DFT results

a-InGaZnO₄, O atom (bonded to 1 In, 1 Ga and 2 Zn; to 2 In and 2 Zn without the defect; 1.90 Å from the defect) at an O vacancy (charge 0; the missing O was bonded to 2 In, 1 Ga and 1 Zn; nearest metals In at 1.9 Å, Zn at 2.0 Å, Ga at 2.0 Å, In at 2.1 Å and Zn at 3.3 Å); DFT (r2SCAN) (remark: such values missed their lab check; a learned potential made the glass); ¹⁷O C_Q 2.97 MHz; η (EFG) 0.57